{"compound": "BeCdSe2", "space_group": "Pmc21", "method": "GLLB-SC", "electron effective mass [electron masses]": 0.18}
{"compound": "PbGe3Si2N8", "space_group": "R-3m", "method": "PBEsol", "electron effective mass [electron masses]": 0.29}
{"compound": "Sn2Cd2As2PSb", "space_group": "C2", "method": "HSE06", "electron effective mass [electron masses]": 0.03}
{"compound": "In4AlAs5", "space_group": "I-4", "method": "r2SCAN", "electron effective mass [electron masses]": 0.04}
{"compound": "Sn2LaLiO6", "space_group": "R3", "method": "PBEsol", "electron effective mass [electron masses]": 0.44}
{"compound": "CuAuV2O6", "space_group": "R3", "method": "BLYP", "electron effective mass [electron masses]": 2.51}
{"compound": "CaBi2O6", "space_group": "P-31m", "method": "HLE17", "electron effective mass [electron masses]": 0.49}
{"compound": "CuSrLiF6", "space_group": "P312", "method": "r2SCAN", "electron effective mass [electron masses]": 4.87}
{"compound": "MgB2O4", "space_group": "Cccm", "method": "HSE06", "electron effective mass [electron masses]": 0.59}
{"compound": "Cd2Zn4S5Se", "space_group": "R3m", "method": "vdW-DF-cx", "electron effective mass [electron masses]": 0.14}
{"compound": "BaSrMg3O5", "space_group": "Imm2", "method": "TASK", "electron effective mass [electron masses]": 0.60}
{"compound": "LuCuO2", "space_group": "R-3m", "method": "BLYP", "electron effective mass [electron masses]": 0.59}